DFT results

We ran r2SCAN+SOC on a neutral Hf vacancy (next to 2 Hf, 2 In and 10 Zn) in Hf2Zn3In in Fmmm (36-atom cell) and found that its average DOS within approximately ±0.4 eV of the Fermi level is 0.466 states/eV per atom.

We ran HSE03 on Li substituting for Zn in Nb2CuZn3 in P63/mmc (1 in 18) and found that its average DOS within approximately ±0.4 eV of the Fermi level is 0.736 states/eV per atom.

We ran DFT-LDA on a Hf-for-Nb substitution (HfNb) in 2H-niobium diselenide (site fraction 1/8) (remark: doubtful: the cells may differ in a second way, such as a distortion that only some of them made, so their differences needn't come from the stated change) and found that its average DOS within approximately ±0.4 eV of the Fermi level is 0.662 states/eV per atom.

We ran DFT (PBEsol) on Co₄ScMgB₄ in P4/mmm and found that its average DOS within approximately ±0.4 eV of the Fermi level is 0.431 states/eV per atom.

When AlNi₅Pt₆ in C2/m is calculated with DFT (PBEsol), the average DOS within approximately ±0.4 eV of the Fermi level is 1.319 states/eV per atom, the spin polarization ratio near the Fermi energy is -31.38 % and the maximum local spin moment is 0.623 μB.

When YFeSi in P4/nmm is calculated with WC, the average DOS within approximately ±0.4 eV of the Fermi level is 0.887 states/eV per atom.

We ran DFT (PBEsol) on a Zn-for-Pt substitution (ZnPt) (next to 8 Pt and 4 Rh) in Pt₅Rh₃ in I4/mmm (dopant: Zn, 20%) and found that its average DOS within approximately ±0.4 eV of the Fermi level is 1.060 states/eV per atom.

When a neutral Y vacancy defect (VY) in ZnPt₂Y in P4/mmm (32-atom simulation cell) is calculated with HISS, the average DOS within approximately ±0.4 eV of the Fermi level is 0.239 states/eV per atom.

When Co₂FeCr in P4/mmm is calculated with DFT (r2SCAN) (remark: doubtful), the average DOS within approximately ±0.4 eV of the Fermi level is 0.617 states/eV per atom, the spin polarization ratio near the Fermi energy is -85.89 % and the maximum local spin moment is 3.139 μB.

We ran rev-vdW-DF2 on In substituting for Sn in La3Ag4Sn2Ge2 in C2/m (1 in 6) and found that its average DOS within approximately ±0.4 eV of the Fermi level is 0.339 states/eV per atom.

We ran hybrid DFT (HSE06) on a Zn-for-Al substitution (ZnAl) in AlFe₂B₂ MAB phase (dopant: Zn, 10%) and found that its average DOS within approximately ±0.4 eV of the Fermi level is 0.184 states/eV per atom, its spin polarization ratio near the Fermi energy is -11.81 %, its total magnetic moment per cell is 31.21 μB and its maximum local spin moment is 1.824 μB.

When a neutral Ga-on-Sc antisite (next to 3 N) in Sc4Ga2CN in P-3m1 (32-atom cell) is calculated with vdW-DF2, the average DOS within approximately ±0.4 eV of the Fermi level is 0.461 states/eV per atom.

We ran GFN1-xTB (tight binding) on a neutral C vacancy defect (VC) in Si₃CGe₂ in Cm (36-atom simulation cell) and found that its average DOS within approximately ±0.4 eV of the Fermi level is 0.199 states/eV per atom.

When a neutral Si vacancy defect (VSi) (site 1 of 3) in MoSiC₂ in P1 (24-atom simulation cell) is calculated with hybrid DFT (HSE06), the average DOS within approximately ±0.4 eV of the Fermi level is 0.302 states/eV per atom.

We ran DFT (PBEsol) on a Cl-for-O substitution (ClO) (site 2 of 3) in Ru₂Ba₃O₇ in I4/mmm (dopant: Cl, 3.57%) and found that its average DOS within approximately ±0.4 eV of the Fermi level is 0.561 states/eV per atom, its spin polarization ratio near the Fermi energy is -9.34 %, its total magnetic moment per cell is 10.14 μB and its maximum local spin moment is 0.834 μB.

When Ni4AgAl5 in P4/mmm is calculated with DFT (r2SCAN), the average DOS within approximately ±0.4 eV of the Fermi level is 0.345 states/eV per atom.